DFT results

We ran HSE on P on S's site in free-standing monolayer MoS2 (2H) under 2% biaxial compression (remark: not checked against measurements) and found that its formation energy when neutral (from black P and α-S) is 2.22 eV.